We ran DFT (r2SCAN) on Ca2OBr2 [Pnma] and found that its electron density-of-states effective mass is 0.41 m0, its valence-band DOS effective mass is 3.90 m0, its closest approach in energy of the next band to the lowest conduction band in the vicinity of the CBM is 0.06 eV, its minimum directional electron effective mass is 0.41 m0, its electron effective mass in the heaviest direction is 0.44 m0 and its abs(E<sub>c</sub>↑ − E<sub>c</sub>↓) is 0.00 eV.

We ran r2SCAN+rVV10 on monoclinic Zn<sub>2</sub>InOF<sub>5</sub> [P2<sub>1</sub>] and found that its electron density-of-states effective mass is 0.38 m0, its valence-band DOS effective mass is 6.65 m0, its closest approach in energy of the next band to the lowest conduction band in the vicinity of the CBM is 2.04 eV, its minimum directional electron effective mass is 0.37 m0, its electron effective mass in the heaviest direction is 0.41 m0 and its abs(E<sub>c</sub>↑ − E<sub>c</sub>↓) is 0.00 eV.

We ran r2SCAN+rVV10 on monoclinic HgCd<sub>3</sub>As<sub>2</sub>Br<sub>2</sub> [P2/m] and found that its electron density-of-states effective mass is 0.19 m0, its valence-band DOS effective mass is 0.98 m0, its closest approach in energy of the next band to the lowest conduction band in the vicinity of the CBM is 1.11 eV, its minimum directional electron effective mass is 0.11 m0, its electron effective mass in the heaviest direction is 0.30 m0 and its abs(E<sub>c</sub>↑ − E<sub>c</sub>↓) is 0.00 eV.

When Ga2Ge2O7 [C2/m] is calculated with a calculation of effective masses (r2SCAN on HSE06's structure, without spin-orbit coupling), the electron density-of-states effective mass is 0.29 m0, the valence-band DOS effective mass is 4.82 m0, the direction-averaged hole mass is 2.58 m0, the closest approach in energy of the next band to the lowest conduction band in the vicinity of the CBM is 3.87 eV, the minimum directional electron effective mass is 0.28 m0 and the electron effective mass in the heaviest direction is 0.30 m0.

When cubic Mg<sub>2</sub>GeS<sub>4</sub> [Fd-3m] is calculated with r2SCAN+rVV10, the electron density-of-states effective mass is 0.17 m0, the valence-band DOS effective mass is 4.49 m0, the closest approach in energy of the next band to the lowest conduction band in the vicinity of the CBM is 0.30 eV, the minimum directional electron effective mass is 0.19 m0, the electron effective mass in the heaviest direction is 0.19 m0 and the abs(E<sub>c</sub>↑ − E<sub>c</sub>↓) is 0.00 eV.

We ran r2SCAN+rVV10, without spin-orbit coupling, at 300 K on cubic PtS<sub>2</sub> (platinum disulphide) [Fd-3m] and found that its electron density-of-states effective mass is 2.28 m0 and its valence-band DOS effective mass is 12.76 m0.

When orthorhombic Mg<sub>2</sub>ZnS<sub>3</sub> [Imm2] is calculated with DFT (r2SCAN), the electron density-of-states effective mass is 0.26 m0, the valence-band DOS effective mass is 3.19 m0, the closest approach in energy of the next band to the lowest conduction band in the vicinity of the CBM is 1.52 eV, the minimum directional electron effective mass is 0.24 m0, the electron effective mass in the heaviest direction is 0.29 m0 and the abs(E<sub>c</sub>↑ − E<sub>c</sub>↓) is 0.00 eV.

When monoclinic PbBiHfO<sub>4</sub>Cl [P2<sub>1</sub>/c] is calculated with r2SCAN+rVV10, the electron density-of-states effective mass is 0.33 m0, the valence-band DOS effective mass is 8.39 m0, the closest approach in energy of the next band to the lowest conduction band in the vicinity of the CBM is 0.35 eV, the minimum directional electron effective mass is 0.30 m0, the electron effective mass in the heaviest direction is 0.42 m0 and the abs(E<sub>c</sub>↑ − E<sub>c</sub>↓) is 0.00 eV.

We ran DFT (r2SCAN) on tetragonal MgZnSi<sub>2</sub>As<sub>4</sub> [I-4] and found that its electron density-of-states effective mass is 0.43 m0, its valence-band DOS effective mass is 0.43 m0, its closest approach in energy of the next band to the lowest conduction band in the vicinity of the CBM is 0.12 eV, its minimum directional electron effective mass is 0.31 m0, its electron effective mass in the heaviest direction is 0.63 m0 and its abs(E<sub>c</sub>↑ − E<sub>c</sub>↓) is 0.00 eV.

When orthorhombic Li<sub>2</sub>GaGeO<sub>3</sub>N [Pmn2<sub>1</sub>] is calculated with a calculation of effective masses (r2SCAN on HSE06's structure, without spin-orbit coupling), the electron density-of-states effective mass is 0.35 m0, the valence-band DOS effective mass is 4.28 m0, the direction-averaged hole mass is 2.69 m0, the closest approach in energy of the next band to the lowest conduction band in the vicinity of the CBM is 2.24 eV, the minimum directional electron effective mass is 0.31 m0 and the electron effective mass in the heaviest direction is 0.42 m0.

We ran DFT (r2SCAN) on TmCrS3 [P6322] and found that its electron density-of-states effective mass is 4.66 m0, its valence-band DOS effective mass is 2.48 m0, its closest approach in energy of the next band to the lowest conduction band in the vicinity of the CBM is 0.28 eV, its minimum directional electron effective mass is 1.02 m0, its electron effective mass in the heaviest direction is 2.76 m0 and its abs(E<sub>c</sub>↑ − E<sub>c</sub>↓) is 0.00 eV.

We ran r2SCAN, without spin-orbit coupling, at 300 K on cubic TaRuP [F-43m] and found that its electron density-of-states effective mass is 0.63 m0 and its valence-band DOS effective mass is 2.61 m0.